Simulation summary

## monolayer SnTe in the SnS structure, at +2% biaxial strain, in a form that is relaxed from a start with the two planes slid opposite ways, and the metals close together between the chalcogens, on the polar form's lattice
r2SCAN+rVV10 results
remark: not checked against measurements
energy measured from that of the polar phase: 161.69 meV per 4-atom cell

## single layer Sn2SSe of SnS type (upper: Sn and S, lower: Sn and Se), zero polar displacement, clamped to the polar-phase cell
r2SCAN+rVV10 results
remark: not checked against measurements
energy measured from that of the polar phase: 139.88 meV per 4-atom cell